Computed values

Formula, Space group, Case, Functional, Remark, Result, expt.
Cs2Rb2KCuSb2, R-3m, -, DFT-PBEsol, -, electron effective mass 0.19 electron masses, -
cubic potassium metaniobate, -, at 12 GPa, DFT-HSE06, -, theoretical smallest direct gap 3.692 eV, -
HfPt2SSe5, Cm, -, HSE06+D3, -, volume 22.5 Å³ per atom, -
HoCo3B2, P6/mmm, -, DFT-HSE06, -, largest spin moment on one atom 3.711 μB, "HoCo3B2 (phase not stated): ordered moment 5.08 μB (for Ho, 4.5 K, neutron diffraction)"
ordered La4BiTe2Se0.5S0.5, C2/m, -, r2SCAN+SOC, -, density of states within about 0.4 eV of the Fermi level 0.537 states/eV per atom, -
CIn4Cl6O, R3m, -, rev-vdW-DF2, -, electron effective mass 1.39 electron masses, -
TiPt2Al, Fm-3m, -, BEEF-vdW, -, formation energy -0.90 eV per atom, -
In3AuAl3Ge2, P-62m, -2.4% biaxial strain in the (10-10) plane, DFT-r2SCAN, -, lattice constant c 4.158 Å; density 7.202 g/cm³; mean distance to the nearest neighbour 2.724 Å; shortest distance from In to its first shell of neighbours 2.822 Å; longest distance from In to its first shell of neighbours 3.804 Å; strain normal to the (10-10) plane 3.324 %, -
Cd2SeTe, P-4m2, +3% uniaxial strain along [100], DFT-r2SCAN, -, volume 32.2 Å³ per atom, -
Zn3NbAu4, P4/mmm, -, DFT-PBEsol, without LO-TO splitting, highest zone-center phonon 191 cm⁻¹, -
Nb4ZnC2As, P-6m2, "+1.5% biaxial strain in the (0001) plane, other dimensions held", DFT-r2SCAN, -, "density of states within about 0.2 eV of the Fermi level 0.335 states/eV per atom; energy relative to the unstrained cell 8.270 meV/atom; mean in-plane stress, positive in tension 6.006 GPa", -
AgYF4, P4/mmm, on the lattice of AgSbF4, DFT-HSE06, -, mean distance to the nearest neighbour 2.353 Å; mean distance from the Y site to its 8 nearest neighbours 2.305 Å, -